Calculated properties

second transition state for Ta–O bond breaking in Ta2O5 wet etching by aqueous F⁻ (cluster model TaO(OH)2-OTaO(OH)2), 3 further explicit waters, etchant at 1 mol/L, a path on which the metal first binds the new group; at this point: Ta-O breaks
functional: B3LYP-D4/C-PCM
imag. freq. (abs. value): 42 1/cm

GaN (gallium nitride), vacancy–In complex (VGa–InGa), charge -2, spin 1/2, about Cs symmetry, nucleus: Ga with 4 N at 1.93 to 1.96 Å, 3.02 Å from the atom with the most spin
functional: HSE06
remark: the isotropic part lacks core polarization
⁶⁹Ga principal hyperfine coupling constant (smallest in magnitude): -7.65 MHz
gallium-69 hyperfine parameter along the principal axis of second-strongest coupling: -8.29 MHz
gallium-69 hyperfine parameter along the principal axis of strongest coupling: -8.59 MHz

Mg3CdTe4 (space group P-43m), Mo on Mg's site, an ordered alloy
functional: r2SCAN+rVV10
Bader charge of the Mo atom in charge state +2: 0.97 e
Bader charge of the Mo atom in charge state +1: 0.92 e
Bader charge of the Mo atom in charge state -1: 0.54 e

ordered Hf0.5Zr0.5O2 (space group Pc), Y–F complex (YZr–FO), alloy with ordered site occupancies, energetically preferred defect structure taken separately for each charge
functional: r2SCAN
remark: not checked against measurements
minimum principal component of the elastic dipole tensor, charge state -2, Fermi level at the valence band maximum (positive for expansion): 5.7 eV
intermediate principal double-force moment of the defect (elastic dipole, positive = expansive), charge -2, Fermi level at the top of the valence band: 14.5 eV
P_max(q = -2, E_F = E_VBM), largest eigenvalue of the elastic dipole tensor (positive = expansion): 21.9 eV

monoclinic gallium oxide, O–H complex (O_i–H_i), spin magnetic moments of 1 and 0 μB in charge states 0 and -1, respectively, metastable in charge state 0
functional: HISS
remark: one charge is never the lowest (negative U); the host also self-traps holes; from an extrapolated curve; such barriers missed their lab check, and real ones can be far lower
hole capture barrier E_b (classical, CCD, initial charge state q = -1): 0.08 eV

thermal ALD of ScSi with consecutive ScBr3, Si2Cl6 and H2 exposures on Sc/Si-terminated ScSi(010), axis setting c < a < b, doses: 10 Pa for 2 s then 100 Pa for 10 s then 100 Pa for 10 s, with 5 s purges
functional: a mean-field microkinetic model on rev-vdW-DF2 (worse than guessing on published processes)
remark: this model missed its lab check; the model has no silicide that is richer in Si; some by-products' volatility is assumed; no growth of ScSi; that may be false, as this functional puts deposition too far uphill
net per-cycle Sc growth at 400 °C: 0.00 atoms/nm²

hydroxylated α-cristobalite SiO2(101) (single silanols, 4.9 OH/nm²), reaction O-Si(SiCl3)Cl2* + iPrOH → O-Si(SiCl3)Cl(OiPr)* + HCl (co-reactant's ligand exchange; following O-H* + Si2Cl6 → O-Si(SiCl3)Cl2* + HCl; the grafted Si is bonded to one O of the surface; SiCl3 = trichlorosilyl), lateral cell size 1.63 nm²
functional: transition-state theory on HSE06-D3(BJ)//r2SCAN+rVV10 with a ωB97M-V cluster correction
remark: r2SCAN+rVV10 missed its lab check on barriers; a higher saddle may lie on the way
decadic logarithm of the rate of passage over the barrier (s⁻¹ per empty site) starting from gas at 1 Torr and 100 °C: 1.8
decadic logarithm of the rate of passage over the barrier (s⁻¹ per empty site) starting from gas at 1 Torr and 200 °C: 1.2
decadic logarithm of the rate of passage over the barrier (s⁻¹ per empty site) starting from gas at 1 Torr and 300 °C: 0.8
decadic logarithm of the rate of passage over the barrier (s⁻¹ per empty site) starting from gas at 1 Torr and 400 °C: 0.6
common logarithm of the rate coefficient in s⁻¹ for reaction from the adsorbed state at T = 100 °C: 3.3
common logarithm of the rate coefficient in s⁻¹ for reaction from the adsorbed state at T = 200 °C: 5.0

CuAu-I Ga0.5Al0.5As, Pd substitutional on Ga (PdGa), ordered alloy
functional: r2SCAN
remark: this charge state isn't settled
shortest Pd–As bond length, q = +1: 2.46 Å
distance of the Pd atom from the lattice site, charge +1: 0.03 Å
shortest Pd–As bond length, q = 0: 2.45 Å
distance of the Pd atom from the lattice site, charge 0: 0.07 Å
shortest Pd–As bond length, q = -1: 2.46 Å
distance of the Pd atom from the lattice site, charge -1: 0.05 Å

Pbcn GeO2 (110) slab model (α-PbO2 prototype, 8 cation layers, no substrate), clean slab, indexed to a 4.3 × 5.3 × 4.8 Å bulk cell
functional: r2SCAN+rVV10
remark: not checked against measurements
mean bond length in cation plane 1 from each surface, averaged over both sides: 1.869 Å
mean bond length in cation plane 2 from each surface, averaged over both sides: 1.887 Å
mean bond length in cation plane 3 from each surface, averaged over both sides: 1.890 Å
mean bond length in cation plane 4 from each surface, averaged over both sides: 1.890 Å

alpha-alumina (space group R-3c), Ge–Ca complex (GeAl–CaAl), charge -1, spin 1/2, about C3 symmetry, nucleus: O with 3 Al at 1.82 to 1.94 Å and 1 Ge at 2.05 Å, 2.05 Å from the atom with the most spin, mean of 3 alike
functional: r2SCAN on HSE06 geometries
remark: this charge is never the stable one
¹⁷O quadrupolar coupling constant C_Q: 2.35 MHz
net spin within the atom's Voronoi cell: 0.117 electrons

dissociation of adsorbed SiF into adsorbed F and Si on Rh(100)
functional: r2SCAN+rVV10//rev-vdW-DF2
remark: the same calculation in rev-vdW-DF2 missed its lab check
activation energy from the adsorbed reactant: 2.25 eV

substitutional Sn on Si sites at the (112)[1-10] symmetric tilt grain boundary of C11b-WSi2, one solute per 0.82 nm² of boundary area
functional: r2SCAN
remark: not checked against measurements; the solute relaxes over 1 Å off that site
E_seg at the most stable segregation site, relative to a substitutional site in bulk WSi2 (negative if bound): -0.94 eV

MgF2(110), ligand transfer F* + GeCl4 → Cl* + GeFCl3, which hands Cl to a top Mg atom (originally bonded to 5 F), 1.58 nm² cell
functional: HSE06-D3(BJ)//r2SCAN+rVV10
remark: r2SCAN+rVV10 missed its lab check on barriers; the products lie above the transition state; the saddle covers only part of the step
activation energy from the adsorbed state: 0.53 eV
transition-state energy relative to the separated reactants: -0.31 eV

monoclinic ZrO2 (space group P21/c), Os on Zr's site, charge 0, spin 1, about C1 symmetry, nucleus: Zr with 7 O at 2.05 to 2.26 Å, 3.19 Å from the atom with the most spin
functional: DD-PBE0 on HSE06 geometries
remark: not checked against measurements
quadrupolar coupling constant of ⁹¹Zr: -21.8 MHz

4H-SiC (space group P63mc), P on Si's site next to a vacancy of C, on the quasi-cubic site of C and the quasi-cubic site of Si, net spin 0 μB at charge +1 and 1 μB at charge 0, in a metastable form at charge +1
functional: HISS
remark: such values missed their lab check
PL FWHM (0 K, hole capture, initial charge 0): 0.38 eV

fluorinated m-HfO2(-111) (18.3 F/nm²), one impact of a neutral 25 eV Ar atom, at 30° polar incidence onto a 0 K slab, trajectory passing 1.02 Å from F 1.2 Å over the top and 1.97 Å from F 1.0 Å over the top, depths measured from the host's highest atom, positive downward, negative above
functional: r2SCAN molecular dynamics
remark: the total energy wasn't well conserved; one trajectory, not a mean
increase in potential energy at t = 1.2 fs: -0.01 eV
increase in potential energy at t = 7.1 fs: 0.01 eV
increase in potential energy at t = 13 fs: 0.16 eV
increase in potential energy at t = 18.9 fs: 1.24 eV
increase in potential energy at t = 25 fs: 5.44 eV
increase in potential energy at t = 27.5 fs: 6.81 eV

formation of solid TiSi2 from Ti(C6H6)2(g) and 2 SiH3CH3(g) with release of C6H6(g), 4 C2H2(g) and 5 H2(g)
functional: rev-vdW-DF2
remark: this method missed its lab check, putting depositions too far uphill
reaction energy (electronic): 9.20 eV
Gibbs free energy of reaction at 200 °C and 1 bar partial pressure of each gas: 3.91 eV
Gibbs free energy of reaction at 300 °C and 1 bar partial pressure of each gas: 2.97 eV
Gibbs free energy of reaction at 400 °C and 1 bar partial pressure of each gas: 2.02 eV

amorphous InGaZnO_x (In/Ga/Zn molar ratio 1/3/2), Ga atom (neighbours O at 1.82, 1.84 and 1.86 Å; H at 1.60 Å; nearest metal Zn at 2.99 Å; 1.6 Å from the defect) at an O vacancy with one H 2.2 Å away (charge -1; as H on metal; the missing O was bonded to 3 Ga; the metals nearest to the vacant site are Ga at 1.6 Å, Ga at 1.6 Å, Ga at 2.5 Å, Ga at 3.2 Å and Ga at 3.3 Å)
functional: LAK on r2SCAN geometries
remark: such values missed their lab check; a learned potential made the glass; metals trap two of the electrons, and in HSE06 such forms are almost never as stable as charge +1; the sign means little, as η is near 1
⁷¹Ga quadrupole coupling C_Q (eQV_zz/h): -8.7 MHz
quadrupolar asymmetry parameter η_Q: 1

amorphous Si2N2O surface bearing 1.7 NH2 groups, 3.4 OH groups and 3.4 NH groups per square nanometer, etch step (*N)(*O)2Si(NH2) + HF(g) → (*N)(*O)2SiF + NH3(g) (HF replacing NH2, with a neighbouring group of the surface as the proton's relay), at the silicon atom that originally has 1.63 and 1.64 Å Si-O bonds and 1.71 and 1.72 Å Si-N bonds, losing the 1.71 Å bond, 1.18 nm² per cell
functional: HSE06-D3(BJ)//r2SCAN+rVV10
remark: one patch of a glass that a learned potential made; one site of one small amorphous model; the surface is metastable, as it has a lower form
calculated electronic gap of the starting thin slab model, counting surface states: 5.19 eV
slab valence band maximum (VBM) including surface states, relative to vacuum, before reaction: -6.25 eV
vacuum-referenced lowest unoccupied eigenvalue of the slab prior to the step: -1.06 eV

Si (silicon), Sb–Au complex (SbSi–AuSi), charge 0, spin 1, about C3v symmetry, nucleus: Sb with 3 Si at 2.52 to 2.53 Å and 1 Au at 2.62 Å, part of the defect, 2.62 Å from the atom with the most spin
functional: r2SCAN on HSE06 geometries
remark: the ground state is unsure
¹²¹Sb nuclear quadrupole coupling constant: 273 MHz
net spin within the atom's Voronoi cell: 0.007 electrons

an intermediate of the gas-phase ligand exchange TiHF3 + AlH3 → TiH2F2 + AlH2F, singlet, with both the old and the new bonds
functional: PBE0-D3(BJ)//ωB97X-D3(BJ)
remark: not checked against measurements
ΔH_298 with respect to the isolated reactants: -111.7 kJ/mol

monoclinic (P21/c) HfO2 with Ca on 3.12% of the cation sites and Mo on 3.12% of the cation sites, stress-free, one quasi-random Hf30CaMoO64 cell
functional: PBEsol
remark: not checked against measurements
energy referenced to the polar Pca21 structure: -54.5 meV per formula unit

InGaZnO4 (space group P2/m), Li on Zn's site next to N on O's site, with its cations ordered, on the O site with 2 Ga + 2 Zn neighbours at a mean 2.03 Å, net spin 2 μB at charge +2 and 1 μB at charge +1, in a metastable form at charge +2
functional: HISS
remark: one charge is never the lowest (negative U); such values missed their lab check
spectral width of the emission at T = 0 K (e⁻ capture, initial q = +2): 0.50 eV

C substituting for O, with H added, near the a-SiO2/a-InGaZnO4 interface, at a depth of 1.2 Å in amorphous SiO2 from interface 1
functional: HSE06
remark: one site in one model; includes a wider rearrangement of the stack; an unsure charge correction; the passivant doesn't stay bonded at the defect; not checked against measurements
reaction energy of passivation with H2 as the atomic reservoir, E_F at midgap of amorphous InGaZnO4 (negative if exothermic): -1.34 eV

amorphous In2O3, O atom (bonded to 4 In; 2.93 Å from the defect) at an O vacancy with one H 3.8 Å away (charge -1; as H on metal; the missing O was bonded to 3 In; the metals nearest to the vacant site are In at 1.8 Å, In at 1.9 Å, In at 2.2 Å, In at 3.5 Å and In at 3.5 Å)
functional: HSE06 on r2SCAN geometries
remark: such values missed their lab check; a learned potential made the glass; it may ionize in a larger cell; metals trap two of the electrons, and in HSE06 such forms are almost never as stable as charge +1
C_Q (e²qQ/h) of ¹⁷O: -1.06 MHz

amorphous Ta2O5 with a surface OH density of 4.7 nm⁻², etch step *Ta + *OH + HF(g) + H2O(g) → *Ta-F + H2O(g) + H2O(g) (HF turning OH into H2O, with H2O as the proton's relay), at a site with one Ta that starts bonded to O at 1.88, O at 1.89, O at 1.90, O at 1.91 and O at 2.05 Å, 1.27 nm² cell
functional: r2SCAN+rVV10
remark: one patch of a glass that a learned potential made; the surface is metastable, as it has a lower form
change in outward dipole moment per cell after the reaction step and removal of any gaseous product, relative to the surface before the step: -0.29 e Å

Mo2C (space group Pbcn), dissolved V, rich limits set by the pure elements or spontaneous vacancies, ignoring other compounds
functional: r2SCAN
remark: this method missed its lab check; this route is in doubt
Mo-rich equilibrium activation enthalpy of diffusion via V_Mo, with its most stable site as the zero of energy: 5.05 eV
equilibrium E_a for Mo-vacancy-assisted diffusion from the ground-state site, C-rich: 4.79 eV

HfB2 (hafnium diboride) (space group P6/mmm), Os substitutional on Hf (OsHf)
functional: r2SCAN
Bader charge on Os: 0.08 e
local magnetic moment on Os: 0 μB
defect relaxation volume: -4.1 Å3
d_min(Os-B): 2.50 Å
d_min(Os-Hf): 3.13 Å

the reaction Ir(acac)(CO)2* → Ir(acac)(CO)* + CO* on Ir(211) precovered with 2.2 Si per nm², 1.82 nm² cell, acac: acetylacetonate
functional: rev-vdW-DF2
remark: this method missed its lab check on clean surfaces' barriers
activation energy from the adsorbed reactant: 0.11 eV
apparent activation energy relative to the gas-phase reactant: -3.28 eV

InP (indium phosphide) (space group F-43m), ordered alloy formed by replacing 1 out of every 8 P atoms with As, charge-neutral In8P7As cell with F-43m symmetry, under [111] uniaxial tensile stress, remaining stresses zero
functional: r2SCAN
transverse strain ε_⊥ orthogonal to [1-10] and the load under an applied tensile strain of 15%: -2.0 %
transverse strain ε_⊥ orthogonal to [1-10] and the load under an applied tensile strain of 16.4%: -2.0 %
transverse strain ε_⊥ orthogonal to [1-10] and the load under an applied tensile strain of 17.5%: -2.0 %
transverse strain ε_⊥ orthogonal to [1-10] and the load under an applied tensile strain of 18.8%: -1.9 %
transverse strain ε_⊥ orthogonal to [1-10] and the load under an applied tensile strain of 20%: -1.8 %

amorphous InGaZnO_x (In/Ga/Zn molar ratio 1/1/4), O atom (bonded to 1 Ga and 3 Zn; 3.67 Å from the defect) at interstitial H (charge -1; as a hydroxyl; nearest metals Zn at 2.3 Å, Zn at 2.5 Å, Zn at 2.5 Å, Zn at 2.6 Å and Zn at 2.9 Å)
functional: HSE06 on r2SCAN geometries
remark: such values missed their lab check; a learned potential made the glass; metals trap two of the electrons, and in HSE06 such forms are almost never as stable as charge +1; includes a lasting rearrangement of the glass
C_Q (e²qQ/h) of ¹⁷O: -2.02 MHz

bare monoclinic WO3(001), band of the antisymmetric Mo-O stretch of O bonded to Mo and W (mixed with the W-O stretch of O bonded to Mo and W; one mode per cell) at the reacting site after the step MoO2Cl2 → MoO2Cl* + Cl*, 1.1 nm² cell
functional: PBEsol
remark: the product may have lower forms
avg. bond length (stretching bonds): 1.814 Å